Computed values

* PtHg2 (P4/mmm), (100)-oriented surface, outermost layer half a plane of Hg, subsurface PtHg: DFT (r2SCAN) displacement of surface mercury atoms away from the middle of the slab 0.20 Å
* Y4CS2 (Cmmm), (201) surface, ending in Y over Y2CS2: DFT (r2SCAN) work function 2.5 eV
* BiCu3S3 (P212121), Pb on Bi's site, in the growth that favours it most: r²SCAN with HSE06 band edges formation energy at the VBM for charge state +1 1.50 eV, formation energy at the VBM for charge state 0 0.92 eV, formation energy at the VBM for charge state -1 0.99 eV
* bixbyite diindium trioxide, pair made of Mo at the In position and an In-site vacancy: DFT (r2SCAN) (remark: the host may rearrange around Mo_In–v_In(+3)) (3+/0) CTL above the VBM 0.42 eV